- gaseous In(NMe2)2, name: bis(dimethylamido)indium: ωB97M-V//ωB97X-D3(BJ) (remark: spin-contaminated) N 2p contribution to the orbital from which the electron is removed in vertical ionisation 47 %, In 5s contribution to the orbital from which the electron is removed in vertical ionisation 21 %, In 5p contribution to the orbital from which the electron is removed in vertical ionisation 15 %, H 1s contribution to the orbital from which the electron is removed in vertical ionisation 10 %, hole-orbital RMS radius (vertical ionisation) 2.1 Å
- the aqueous cleavage of the Al-O bond of Al(OH)2(H2O)-OAl(OH)2(H2O) (a cluster model of Al2O3) by H3PO4, 3 further explicit waters, etchant at 1 mol/L, a path on which the metal first binds the new group: ωB97M-V/SMD//B3LYP-D4 (remark: this method missed its lab check; the metal has fewer neighbors than in many solids, so may react far more easily than its film; the metal may hold too few waters; ωB97M-V's barriers on metals are below measured ones; forms with a further bridge, which can be much lower, were left out) contribution of the gas-phase electronic energy to Δ‡G at T = 25 °C 89.8 kJ/mol, continuum solvation component of the Gibbs free energy barrier at 25 °C -32.8 kJ/mol, ZPE contribution to ΔG‡ at 25 °C -6.3 kJ/mol, thermal contribution to the activation enthalpy (excluding zero-point energy) at 25 °C -1.5 kJ/mol, entropic barrier −TΔS‡ at 25 °C 2.4 kJ/mol
- bare W(110), tetrakis(tert-butoxo)hafnium adsorbed on a full inhibitor layer of (dimethylamino)trimethylsilane (bound by SiMe3(NMe2) → SiC5H14N* + ½ H2; 2.0 per nm²), less one molecule per cell,, 1.48 nm² cell: r²SCAN+rVV10 d(H_ads–W_surf), shortest 2.68 Å, z(Hf, precursor) − z(top heavy atom, undisturbed layer) 2.0 Å, net molecular charge in the adsorbed state (Bader partitioning) -0.14 e
- Li2PtGa in F-43m, (001) top surface, current along [110], single crystal with fully diffuse surfaces: r²SCAN + a Boltzmann size-effect model (remark: not checked against measurements; its bulk resistivity comes from a calculation that missed its lab check) electrical resistivity at T = 295 K for a square cross-section interconnect line with 5 nm width 24.6 micro-ohm cm, electrical resistivity at T = 295 K for a square cross-section interconnect line with 10 nm width 16.5 micro-ohm cm, electrical resistivity at T = 295 K for a square cross-section interconnect line with 20 nm width 12.4 micro-ohm cm
- aqueous cleavage of the Ga-N bond of [Ga(OH)3-NH2]⁻ (a cluster model of GaN in an alkali) by F⁻, 3 further explicit waters, etchant at 1 mol/L, a path on which the metal first binds the new group: LC-ωPBE-D3(BJ)/SMD//B3LYP-D4 (remark: this method missed its lab check; continuum solvation is poor at so high a charge; includes the metal's uptake of water; the metal may hold too few waters) relative Gibbs energy of the pre-reactive complex (25 °C, separated reactants as zero) 15.3 kJ/mol, ΔG_TS1 relative to the sum of the isolated reactants (Ga–F bond making, T = 25 °C) 50.1 kJ/mol, Gibbs energy with respect to the infinitely separated reactants of the intermediate with the bond intact and a new group other than water coordinated to the metal at 25 °C 34.3 kJ/mol, free energy of the second transition state (Ga–N bond breaking) relative to the isolated reactants at 25 °C 44.6 kJ/mol, relative Gibbs energy of the post-reaction complex (25 °C, separated reactants as zero) 24.3 kJ/mol
- two-atom system of uncharged Ca and I in free space, lowest electronic state found, spin-unrestricted: scalar-relativistic r²SCAN spin-squared expectation value ⟨S²⟩ at 1.2 Å 3.76, spin-squared expectation value ⟨S²⟩ at 1.3 Å 0.79, spin-squared expectation value ⟨S²⟩ at 1.4 Å 0.87, spin-squared expectation value ⟨S²⟩ at 1.5 Å 0.75, spin-squared expectation value ⟨S²⟩ at 1.6 Å 0.75, spin-squared expectation value ⟨S²⟩ at 1.8 Å 0.75
- gas-phase dissociative ionization e⁻ + CF2=C=CF2 → C3F3 + F⁺ + 2 e⁻, parent molecule: tetrafluoroallene: PBE0-D3(BJ)//ωB97X-D3(BJ) thermochemical threshold at 0 K 22.41 eV
- CH3N(CH3)CH2CHNCH3 on the Si-terminated (111) surface of CoSi2: rev-vdW-DF2 ΔE_ZPE,ads 0.08 eV, adsorbate net charge from Bader charge analysis -1.00 e, ΔWF on adsorption, 1.12 nm² per adsorbate -1.38 eV, highest unscaled harmonic adsorbate frequency ω_max 3056 cm^-1
- N substituting for one Al atom at a depth of 5.4 Å in Al-terminated Al3Ti(110), N relaxes off the site: rev-vdW-DF2 vertical offset of N above the highest atoms of the clean substrate -5.33 Å, Δr(N) relative to the lattice site 2.36 Å, nearest-neighbor N–Al distance 1.95 Å, nearest-neighbor N–Ti distance 1.99 Å, net Bader charge of N -2.21 e, maximum relaxation distance of any host atom 0.19 Å
- gaseous AlCl3, name: aluminium trichloride: r²SCAN-D4//ωB97X-D3(BJ) (remark: not checked against measurements) vertical electron affinity 0.14 eV, electron affinity E(optimized neutral) − E(optimized anion) 1.47 eV, vertical detachment energy of the anion 2.68 eV
- zinc-blende GaAs in F-43m, interstitial Co: r²SCAN with HSE06 band edges (remark: a lower state may be missing; a further charge may be stable) highest stable charge state 1 e, lower end of the stable charge-state range 0.00 e
- diamond-cubic Ge in Fd-3m, interstitial B, charge +1, no free-carrier scattering: r²SCAN + T-matrix and Boltzmann transport (remark: this method missed its lab check on dopants that give free carriers) defect density required to reduce the lattice thermal conductivity by 10% at 300 K 1.5e+19 cm^-3, defect density required to reduce the lattice thermal conductivity by 50% at 300 K 4.5e+20 cm^-3